| formula | space group | functional | rigidity modulus [GPa] | Young's modulus of elasticity [GPa] |
|---|---|---|---|---|
| ZrOS | P213 | r²SCAN+rVV10 | 59 | 157 |